Simulation summary

Q: What does r²SCAN on HSE06 geometries give for the H-C pair (H_i–C_Si) in 3C-CSi (F-43m) (3C polytype, charge 0, spin 1/2, about C3v symmetry, nucleus: C with 4 Si at 1.88 to 1.89 Å, 5.07 Å from the atom with the most spin)?
A: The N↑ − N↓ in the atom's Voronoi cell is 0.002 electrons.

Task: estimate the HSE06 hybrid DFT result for C on O's site next to Ti on Hf's site in monoclinic HfO2 (P21/c) (charge +1, spin 1/2, on the O site with 3 Hf at a mean 2.08 Å, about C1 symmetry, nucleus: Hf with 6 O at 2.04 to 2.24 Å and 1 C at 2.36 Å, 2.36 Å from the atom with the most spin) (remark: this charge is never the stable one).
Answer: N↑ − N↓ in the atom's Voronoi cell 0.013 electrons, p-projected spin magnetization within the atom's PAW sphere 0.001 electrons and atomic d spin population ρd (PAW sphere) 0.005 electrons

Q: What does r²SCAN on HSE06 geometries give for the Ga-Au pair (GaSi–AuSi) in Si (charge -1, spin 1/2, about Cs symmetry, nucleus: Si with 4 Si at 2.35 to 2.37 Å, 2.36 Å from the atom with the most spin, mean of 2 alike)?
A: The N↑ − N↓ in the atom's Voronoi cell is 0.036 electrons.

Q: What does r²SCAN on HSE06 geometries give for the O-Al pair (OC–AlC) in cubic diamond (C) (charge -2, spin 1/2, about C1 symmetry, nucleus: C with 4 C at 1.48 to 1.56 Å, 1.48 Å from the atom with the most spin)?
A: The N↑ − N↓ in the atom's Voronoi cell is -0.002 electrons.